orthorhombic BaNb$_2$O$_6$(010) on a tetragonal AgAuF$_4$(110) substrate; r²SCAN+rVV10 with HSE06 band edges; band offset VBM(BaNb$_2$O$_6$) − VBM(AgAuF$_4$): -0.244 eV; band offset CBM(BaNb$_2$O$_6$) − CBM(AgAuF$_4$): 1.80 eV